DFT results

DFT-r2SCAN gives KBa2Nb3O10 (space group P4/mmm, No. 123) an electrons per atom (filled shells, K 3p) of 6.0, a band centre from the valence band top (filled shells, K 3p) of -12.30 eV, an electrons per atom (filled shells, Ba 5p) of 5.9, a band centre from the valence band top (filled shells, Ba 5p) of -10.14 eV, an electrons per atom (filled shells, Nb 4d) of 2.6 and a band centre from the valence band top (filled shells, Nb 4d) of -3.44 eV.
r²SCAN+U gives CaLaTi2O6 (space group Pc, No. 7) an electrons per atom (filled shells, O 2p) of 5.0 and a band centre from the valence band top (filled shells, O 2p) of -5.01 eV.
DFT-r2SCAN predicts that ErWO4Cl (space group C2/m, No. 12) has an electrons per atom (filled shells, Cl 3p) of 5.5 and a band centre from the valence band top (filled shells, Cl 3p) of -1.08 eV.
DFT-r2SCAN predicts that Mn2Ni9Ge (space group P4/mmm) has an electrons per atom (filled shells, Mn 3d) of 5.7, a band centre from the Fermi level (filled shells, Mn 3d) of -2.62 eV, an electrons per atom (filled shells, Ni 3d) of 8.8, a band centre from the Fermi level (filled shells, Ni 3d) of -2.17 eV, an electrons per atom (filled shells, Ge 4s) of 1.5 and a band centre from the Fermi level (filled shells, Ge 4s) of -9.90 eV.